## Pt4NiCu5 (space group P4/mmm), +2% biaxial strain in the (001) plane, other dimensions held
PBEsol results
remark: doubtful
density of electronic states g(E) within roughly 0.2 eV on either side of the Fermi level: 1.085 states/eV per atom
spin polarization near the Fermi level: -20.74 %
largest on-site spin moment: 0.309 Bohr magnetons

## InAs4Al2N7 (space group R3m)
PET-OMAD-S (machine-learned potential) results
remark: without LO-TO splitting
highest phonon wavenumber at q = 0 (without LO–TO splitting): 774 cm-1